DFT results

Fr₉SbP₂ (Immm, no. 71)
functional: r²SCAN
average electron effective mass: 0.11 m₀

MgCN₂ (R3̄m, no. 166), -1.5% (112̄0) biaxial strain, out-of-plane dimension fixed
functional: DFT-LDA
remark: doubtful
average electron effective mass: 0.93 m₀

LiRhSi₂O₆ (R3, no. 146)
functional: r²SCAN
average electron effective mass: 2.47 m₀

CsTaAs₂O₈ (C2/m, no. 12), ε_biax = +1% in the (010) plane
functional: HSE
average electron effective mass: 1.07 m₀

HfTi2SnS8 (P3m1)
functional: r²SCAN+D3(BJ)
average electron effective mass: 1.05 m₀

Li₃NbS₂Se₂ (Cc, no. 9), Cc ordered phase, 67% dissimilar pairs
functional: r²SCAN
average electron effective mass: 1.76 m₀

Sr₃SiH₂ (Cmcm, no. 63)
functional: r²SCAN+rVV10
average electron effective mass: 0.25 m₀

Pb₂Hf₂ZrO₈ (C2/m, no. 12), at 5 GPa
functional: GGA-PBEsol
remark: doubtful
average electron effective mass: 1.07 m₀

C₂₂H₁₂N₂O₂S (P1̄, no. 2), at 0.5 GPa
functional: rVV10
remark: doubtful
average electron effective mass: 4.75 m₀

Mg₂ZnSe₂Te (Cmc2₁, no. 36)
functional: GGA-PBEsol
average electron effective mass: 0.15 m₀

ordered Cs₀.₅K₀.₅CaP (P4mm, no. 99)
functional: MVS
remark: doubtful
average electron effective mass: 0.36 m₀

W3MoO12 (I4mm), at 6 GPa
functional: MS2
remark: doubtful
average electron effective mass: 0.24 m₀

Hf₃SnO₈ (R3̄m, no. 166), at 15 GPa
functional: WC
remark: doubtful
average electron effective mass: 1.30 m₀

C₄H₄N₆S₂ (C2/c, no. 15)
functional: r²SCAN+rVV10
remark: doubtful
average electron effective mass: 6.14 m₀

InSc₂Al₄N₇ (R3m, no. 160), ε_biax = +2% in the (0001) plane
functional: GGA-PBEsol
average electron effective mass: 0.33 m₀

In2Al3AsP4 (R3m)
functional: HSE
average electron effective mass: 0.34 m₀